Computed values

According to HSE06 at r2SCAN's lattice, the Si_Hf–Va_Hf center in m-HfO2 (charge -3, C1 symmetry, local vibrational mode: the 3rd highest of 3, mainly a stretch of O-Si) (remark: its lab check passed, but had no case like this; may lie within the host's longitudinal optical band) has a harmonic vibrational frequency of 874 cm^-1.

At the optB88-vdW//rev-vdW-DF2 level, HCOOH adsorbed on Pt(111) (remark: the same calculation in rev-vdW-DF2 missed its lab check on binding energies) shows an adsorption Gibbs free energy ΔG_ads(T, p) at T = 200 °C and p = 10 Pa, harmonic approximation of 0.55 eV, an adsorption Gibbs free energy ΔG_ads(T, p) at T = 300 °C and p = 10 Pa, harmonic approximation of 0.79 eV and an adsorption Gibbs free energy ΔG_ads(T, p) at T = 400 °C and p = 10 Pa, harmonic approximation of 1.03 eV.